Simulation summary

Task: estimate the OFR2 result for Sn on the Ta site in tetragonal Ta2Ti [I4/mmm, no. 139] (1 out of 18).
Answer: density of states within about 0.4 eV of the Fermi level 1.437 states/eV per atom

Task: estimate the DFT (LDA) result for Pd on the Au site in cubic AgAuMg2 [Fm-3m, no. 225] (1 out of 16) (remark: doubtful).
Answer: density of states within about 0.4 eV of the Fermi level 0.271 states/eV per atom